Calculated properties

Calculations on Br interstitial migration in nickel monosilicide (Pnma) (at rest Br takes a site of Si and pushes that atom out, at the highest saddle for diffusion along [010], Br next to 3 Ni and 3 Si, host Ni/Si displaced off the lattice sites) with DFT (r2SCAN) yield a vibrational quantum of Br for the lower of two modes orthogonal to the reaction coordinate (rigid host) of 20 meV and a vibrational quantum of Br for the higher of two modes orthogonal to the reaction coordinate (rigid host) of 24 meV. Calculations on Br trapped at a vacancy of Rh in RhSi (Pnma) (Br next to 6 Si and 1 Rh) with DFT (r2SCAN) yield a lowest of the three local vibrational mode energies of Br (host atoms fixed) of 22 meV, a ħω_2 of Br in the frozen host (ω1 ≤ ω2 ≤ ω3) of 24 meV and a highest of the three localised-mode energies of bromine (frozen host) of 25 meV. Calculations on the Br interstitial (Brᵢ) in molybdenum mononitride (Pnma) (most stable site, Br takes a site of N and pushes that atom out, Br next to 6 Mo and 8 N, host N displaced off the lattice sites) with DFT (r2SCAN) yield a lowest of the three local vibrational mode energies of Br (host atoms fixed) of 33 meV, a ħω_2 of Br in the frozen host (ω1 ≤ ω2 ≤ ω3) of 35 meV and a highest of the three localised-mode energies of bromine (frozen host) of 35 meV.